Calculated properties

GGA-PBEsol run on Al6PAs5 in #6 finished: direction-averaged hole mass m_h (harmonic mean) = 0.249 m0, Voigt–Reuss–Hill shear modulus = 40.46 GPa, modulus of elasticity (Hill average) = 102.8 GPa, Poisson's ratio (Voigt–Reuss–Hill average) = 0.271, empirically estimated Vickers hardness = 6.109 GPa